Simulation summary

* Zr5CdPb3 [P63/mcm], neutral Cd-on-Pb antisite, 36-atom cell: OFR2 electronic density of states near the Fermi level (within about 0.4 eV) 0.843 states/eV per atom
* Br2Cl4Fr2Po [I4/mmm, #139]: PBEsol (remark: without LO-TO splitting) highest-frequency Γ mode without LO–TO splitting 265 cm^-1
* Mg3Y [Pm-3m, #221], neutral point defect v_Mg, supercell of 32 atoms, under yttrium-rich conditions: HSE06 (remark: doubtful: it includes the strain energy of another functional's geometry) defect formation energy 1.17 eV
* ZnSnP2 [Fdd2]: HSE06 CBM effective mass 0.11 m0